Calculated properties

Crystal & Space group & Case & Method & Remark & Equilibrium activation energy for diffusion by the W vacancy mechanism, relative to its most stable site (W-rich limit) [eV] & Equilibrium E_a for W-vacancy-assisted diffusion from the ground-state site, C-rich [eV] \\
\hline
tungsten carbide W2C & P-31m & indium impurity atoms dissolved, chemical-potential range limited by precipitation of the pure elements or by vacancies forming spontaneously, without other compounds as competing phases & r²SCAN & this method missed its lab check; this route is in doubt & 4.15 & 4.11 \\
tungsten carbide WC & P-6m2 & potassium impurity atoms dissolved, chemical-potential range limited by precipitation of the pure elements or by vacancies forming spontaneously, without other compounds as competing phases & optB86b-vdW on r²SCAN geometries & the same calculation in r2SCAN missed its lab check; may not be converged with the cell's size; this route is in doubt & 8.51 & 8.02 \\